Computed values

Q: What does r2SCAN with HSE06 band edges give for a Dy dopant on a Cu site in RbCu2VS4 in Ama2 (Wyckoff position 4b at (0.25, 0.4, 0.25), most favourable chemical potential limit for the defect) (remark: further charges may be stable)?
A: The energy of formation for net charge 0 with the electron chemical potential at the VBM is 2.36 eV.

Q: What does r2SCAN with HSE06 band edges give for a native B interstitial (B(i)) in CsNbB2O6 in Pmn21, No. 31 (growth conditions most conducive to defect formation)?
A: The energy of formation for net charge +3 with the electron chemical potential at the VBM is -8.70 eV, the energy of formation for net charge +2 with the electron chemical potential at the VBM is -5.58 eV and the energy of formation for net charge -1 with the electron chemical potential at the VBM is 8.14 eV.

Q: What does r2SCAN with HSE06 band edges give for substitutional Fe on the Ta site (Fe(Ta)) in weberite-type Y3TaO7 in C2221, No. 20 (growth conditions most conducive to defect formation) (remark: further charges may be stable)?
A: The energy of formation for net charge +1 with the electron chemical potential at the VBM is 0.22 eV and the energy of formation for net charge 0 with the electron chemical potential at the VBM is 0.94 eV.

Task: estimate the r2SCAN+rVV10 with HSE06 band edges result for Al on Zn's site in Zn4Te3Se in P-43m (in the growth that favours it most) (remark: further charges may be stable).
Answer: energy of formation for net charge -1 with the electron chemical potential at the VBM 3.96 eV

Task: estimate the r2SCAN with HSE06 band edges result for a native O interstitial (O(i)) in La3InO6 in Cmc21, No. 36 (growth conditions most conducive to defect formation).
Answer: energy of formation for net charge +2 with the electron chemical potential at the VBM 0.15 eV

Q: What does r2SCAN with HSE06 band edges give for substitutional N on the O site (N(O)) in Ca2Hf7O16 in R-3, No. 148 (6c site at fractional coordinates (0, 0, 0.43), growth optimized for forming this defect)?
A: The energy of formation for net charge 0 with the electron chemical potential at the VBM is 2.74 eV and the energy of formation for net charge -1 with the electron chemical potential at the VBM is 4.21 eV.

Task: estimate the r2SCAN+rVV10 with HSE06 band edges result for Ge on B's site in h-BN in P63/mmc (in the growth that favours it most) (remark: The perfect crystal gains by a distortion that a defect or a carrier set off in another calculation, so it is probably unstable at 0 K, and these numbers are for the undistorted form).
Answer: energy of formation for net charge +1 with the electron chemical potential at the VBM 1.62 eV

Q: What does r2SCAN with HSE06 band edges give for substitutional S on the F site (S(F)) in Mg5(BO3)3F in Pnma, No. 62 (growth conditions most conducive to defect formation)?
A: The energy of formation for net charge +2 with the electron chemical potential at the VBM is -0.11 eV.

Q: What does r2SCAN with HSE06 band edges give for a native O interstitial (O(i)) in Ba2Bi2O7 in Imma, No. 74 (in equilibrium with the competing phases the host would decompose into)?
A: The energy of formation for net charge +2 with the electron chemical potential at the VBM is -0.58 eV and the energy of formation for net charge +1 with the electron chemical potential at the VBM is -0.40 eV.

Q: What does r2SCAN with HSE06 band edges give for substitutional F on the Te site (F(Te)) in Cu2TiTe3 in C2/m, No. 12 (4i site at (0.42, 0, 0.64), under the growth conditions most favorable for the defect) (remark: further charges may be stable)?
A: The energy of formation for net charge -1 with the electron chemical potential at the VBM is 2.14 eV.

Q: What does r2SCAN+rVV10 with HSE06 band edges give for substitutional Mn on the Mg site (Mn(Mg)) in ordered Mg0.5Cd0.5Te in P-4m2, No. 115 (growth conditions most conducive to defect formation) (remark: further charges may be stable)?
A: The energy of formation for net charge +2 with the electron chemical potential at the VBM is 0.40 eV, the energy of formation for net charge +1 with the electron chemical potential at the VBM is 0.16 eV and the energy of formation for net charge 0 with the electron chemical potential at the VBM is 0.09 eV.

Q: What does r2SCAN+rVV10 with HSE06 band edges give for a native Cd interstitial (Cd(i)) in ordered Mg0.5Cd0.5Se in P3m1, No. 156 (growth conditions most conducive to defect formation) (remark: further charges may be stable)?
A: The energy of formation for net charge +2 with the electron chemical potential at the VBM is -1.36 eV, the energy of formation for net charge +1 with the electron chemical potential at the VBM is 0.44 eV and the energy of formation for net charge 0 with the electron chemical potential at the VBM is 2.30 eV.

Q: What does r2SCAN with HSE06 band edges give for a native Nb interstitial (Nb(i)) in stibiocolumbite (NbSbO4) (growth conditions most conducive to defect formation) (remark: further charges may be stable)?
A: The energy of formation for net charge +5 with the electron chemical potential at the VBM is -8.35 eV, the energy of formation for net charge +4 with the electron chemical potential at the VBM is -5.55 eV, the energy of formation for net charge +3 with the electron chemical potential at the VBM is -2.81 eV, the energy of formation for net charge +2 with the electron chemical potential at the VBM is 0.05 eV, the energy of formation for net charge +1 with the electron chemical potential at the VBM is 3.04 eV and the energy of formation for net charge 0 with the electron chemical potential at the VBM is 5.47 eV.

Q: What does r2SCAN with HSE06 band edges give for Mn on Dy's site in RbDyO2 in R-3m (in the growth that favours it most)?
A: The energy of formation for net charge +2 with the electron chemical potential at the VBM is -1.30 eV, the energy of formation for net charge +1 with the electron chemical potential at the VBM is -0.89 eV and the energy of formation for net charge 0 with the electron chemical potential at the VBM is 1.42 eV.

Q: What does r2SCAN with HSE06 band edges give for Ba on Rb's site in RbTiO(PO4) in Pna21 (site 4a at 0.12 0.78 0.25, in the growth that favours it most) (remark: further charges may be stable)?
A: The energy of formation for net charge 0 with the electron chemical potential at the VBM is 0.00 eV.

Q: What does r2SCAN with HSE06 band edges give for substitutional S on the N site (S(N)) in Ba4TiN4 in P-1, No. 2 (Wyckoff 2i, x = 0.08, y = 0.64, z = 0.14, at equilibrium with the decomposition phases) (remark: further charges may be stable)?
A: The energy of formation for net charge +1 with the electron chemical potential at the VBM is 0.19 eV and the energy of formation for net charge 0 with the electron chemical potential at the VBM is 1.47 eV.

Task: estimate the r2SCAN with HSE06 band edges result for substitutional Ta on the U site (Ta(U)) in ReO3-type uranium(VI) oxide (in equilibrium with the competing phases the host would decompose into) (remark: The perfect crystal gains by a distortion that a defect or a carrier set off in another calculation, so it is probably unstable at 0 K, and these numbers are for the undistorted form).
Answer: energy of formation for net charge -1 with the electron chemical potential at the VBM 2.62 eV

Q: What does r2SCAN with HSE06 band edges give for substitutional Mo on the vanadium site (Mo(V)) in gurimite (barium orthovanadate) (growth conditions most conducive to defect formation)?
A: The energy of formation for net charge +1 with the electron chemical potential at the VBM is -3.83 eV and the energy of formation for net charge 0 with the electron chemical potential at the VBM is 0.60 eV.

Task: estimate the r2SCAN with HSE06 band edges result for substitutional W on the Ta site (W(Ta)) in cubic double perovskite Ba2ScTaO6 (growth conditions most conducive to defect formation) (remark: further charges may be stable).
Answer: energy of formation for net charge +1 with the electron chemical potential at the VBM -3.42 eV, energy of formation for net charge 0 with the electron chemical potential at the VBM 0.43 eV, energy of formation for net charge -1 with the electron chemical potential at the VBM 4.58 eV, energy of formation for net charge -2 with the electron chemical potential at the VBM 8.94 eV and energy of formation for net charge -3 with the electron chemical potential at the VBM 14.44 eV

Task: estimate the r2SCAN+rVV10 with HSE06 band edges result for a native Cd interstitial (Cd(i)) in ordered Mg0.2Cd0.8S in R3m, No. 160 (growth conditions most conducive to defect formation) (remark: further charges may be stable).
Answer: energy of formation for net charge +2 with the electron chemical potential at the VBM -1.77 eV, energy of formation for net charge +1 with the electron chemical potential at the VBM 0.47 eV and energy of formation for net charge 0 with the electron chemical potential at the VBM 2.81 eV

Task: estimate the r2SCAN with HSE06 band edges result for substitutional C on the O site (C(O)) in La3BO3N2 in Pnma, No. 62 (4c site at fractional coordinates (0.4, 0.25, 0.42), growth optimized for forming this defect).
Answer: energy of formation for net charge +2 with the electron chemical potential at the VBM 0.36 eV

Q: What does r2SCAN with HSE06 band edges give for substitutional O on the F site (O(F)) in YAlF6 in Fm-3m, No. 225 (growth conditions most conducive to defect formation)?
A: The energy of formation for net charge +1 with the electron chemical potential at the VBM is 0.23 eV.

Task: estimate the r2SCAN with HSE06 band edges result for a La-site vacancy (V(La)) in Ba2LaSbO6 in R-3, No. 148 (growth conditions most conducive to defect formation).
Answer: energy of formation for net charge +3 with the electron chemical potential at the VBM 0.91 eV and energy of formation for net charge +2 with the electron chemical potential at the VBM 1.56 eV

Task: estimate the r2SCAN with HSE06 band edges result for substitutional N on the O site (N(O)) in InGaO3 II (2b site (0, 0, 0.25), under growth conditions most favorable to the defect).
Answer: energy of formation for net charge +3 with the electron chemical potential at the VBM -0.69 eV and energy of formation for net charge +2 with the electron chemical potential at the VBM 0.11 eV

Q: What does r2SCAN with HSE06 band edges give for C on O's site in Ba8In8O19 in Cm (site 4b at 0.28 0.39 0.22, in the growth that favours it most)?
A: The energy of formation for net charge +4 with the electron chemical potential at the VBM is -0.39 eV and the energy of formation for net charge +3 with the electron chemical potential at the VBM is 0.07 eV.

Task: estimate the r2SCAN with HSE06 band edges result for substitutional Ni on the In site (Ni(In)) in BaIn2O4 in P21/m, No. 11 (lattice site 2e (0.84, 0.25, 0.89), growth environment where the defect forms most readily).
Answer: energy of formation for net charge +3 with the electron chemical potential at the VBM -0.58 eV

Task: estimate the r2SCAN with HSE06 band edges result for a Si interstitial defect (Si(i)) in anatase (titanium dioxide) (growth conditions most conducive to defect formation) (remark: further charges may be stable).
Answer: energy of formation for net charge +4 with the electron chemical potential at the VBM -13.49 eV, energy of formation for net charge +3 with the electron chemical potential at the VBM -9.92 eV, energy of formation for net charge +2 with the electron chemical potential at the VBM -6.32 eV, energy of formation for net charge +1 with the electron chemical potential at the VBM -2.70 eV and energy of formation for net charge 0 with the electron chemical potential at the VBM 0.93 eV

Task: estimate the r2SCAN with HSE06 band edges result for substitutional Cl on the O site (Cl(O)) in ordered Sn0.75Ge0.25O2 in Immm, No. 71 (4h site at (0, 0.2, 0.5), under the most favorable growth conditions for the defect) (remark: further charges may be stable).
Answer: energy of formation for net charge +1 with the electron chemical potential at the VBM -0.36 eV

Task: estimate the r2SCAN with HSE06 band edges result for a native B interstitial (B(i)) in tetragonal lithium metaborate (growth conditions most conducive to defect formation) (remark: further charges may be stable).
Answer: energy of formation for net charge +3 with the electron chemical potential at the VBM -6.80 eV, energy of formation for net charge +1 with the electron chemical potential at the VBM 0.29 eV, energy of formation for net charge 0 with the electron chemical potential at the VBM 6.24 eV, energy of formation for net charge -1 with the electron chemical potential at the VBM 11.67 eV, energy of formation for net charge -2 with the electron chemical potential at the VBM 19.01 eV and energy of formation for net charge -3 with the electron chemical potential at the VBM 27.01 eV

Task: estimate the r2SCAN with HSE06 band edges result for substitutional La on the Ba site (La(Ba)) in Ba3(BO3)P in P63/mmc, No. 194 (2b site (0, 0, 0.25), under growth conditions most favorable to the defect) (remark: further charges may be stable).
Answer: energy of formation for net charge +1 with the electron chemical potential at the VBM -1.00 eV and energy of formation for net charge 0 with the electron chemical potential at the VBM 1.21 eV

Task: estimate the r2SCAN with HSE06 band edges result for substitutional Mn on the Sc site (Mn(Sc)) in BaAgScS3 in Pnma, No. 62 (growth conditions most conducive to defect formation).
Answer: energy of formation for net charge +1 with the electron chemical potential at the VBM 0.64 eV, energy of formation for net charge 0 with the electron chemical potential at the VBM 0.63 eV and energy of formation for net charge -1 with the electron chemical potential at the VBM 1.15 eV

Q: What does r2SCAN with HSE06 band edges give for Pb on Bi's site in YBi(PO4)2 in I-4m2 (in the growth that favours it most)?
A: The energy of formation for net charge +1 with the electron chemical potential at the VBM is 0.02 eV.